Computed values

α-cristobalite SiO₂(101) with a single-silanol density of 4.9 nm⁻², band of the C-C stretch of CH3 bonded to C (mixed with the symmetric N-C stretch of CH2 bonded to C and N; rock of CH3 bonded to C; the 2nd highest in wavenumber of 3 such; one mode per cell) at the reacting site after the step O-H* + SiMe3(NEt2) → O-SiMe2(NEt2)* + CH4, 1.6 nm² per periodic cell
functional: r²SCAN+rVV10
remark: not checked against measurements; the product may have lower forms
IR intensity per cell with the field normal to the surface: 6.0 km/mol